Li2ReBr6 [P-31m], nanosheet, 2-layer slab; DFT (PBEsol) (remark: not the ground state); largest spin moment on one atom 2.538 μB